Calculated properties

SiTeSe (Cc, no. 9), anion: Te
functional: r2SCAN+rVV10
ΔE_rxn for hydrolytic decomposition yielding H2Te: -1.06 eV per H₂O